DFT results

At the r2SCAN+rVV10 level, Mg3Sb2As4 (P-3m1) shows an average volume per atom of 23 Å³/atom.

According to r2SCAN+U, MgFeInO4 (P2/m) has an average volume per atom of 12 Å³/atom.

At the r2SCAN+U level, Ba$_{2}$Fe$_{3}$O$_{8}$ (C2, monoclinic) shows an average volume per atom of 19 Å³/atom.

At the r²SCAN level, GaIn$_{2}$Mg (R$\bar{3}$m, rhombohedral) shows an average volume per atom of 25 Å³/atom.

At the r²SCAN level, Ca5VP4 (P-1) shows an average volume per atom of 25 Å³/atom.

According to r2SCAN+U, TcTiO$_{4}$ (P1, triclinic) has an average volume per atom of 10 Å³/atom.

At the r2SCAN+rVV10 level, YMg$_{2}$O$_{6}$P (P$\bar{1}$, triclinic) shows an average volume per atom of 11 Å³/atom.

According to r2SCAN+rVV10, InCo$_{2}$AgTe$_{6}$ (P2$_{1}$, monoclinic) has an average volume per atom of 27 Å³/atom.

According to r2SCAN+rVV10, SnPtS$_{2}$ (Pc, monoclinic) has an average volume per atom of 21 Å³/atom.

At the r²SCAN level, Zr$_{2}$Ge$_{3}$ (I$\bar{4}$m2, tetragonal) shows an average volume per atom of 18 Å³/atom.

At the r2SCAN+U level, VSb$_{2}$O$_{6}$ (P$\bar{3}$1m, trigonal) shows an average volume per atom of 12 Å³/atom.

According to r²SCAN, CrTiN2 (R-3m) has an average volume per atom of 9 Å³/atom.